{"formula": "3R-MoS2", "sg": "R3m", "case": "Ir on Mo's site", "xc": "r²SCAN+rVV10", "remark": "this charge state isn't settled", "QTAIM charge of the Ir atom with the defect in the -1 charge state [e]": 0.32}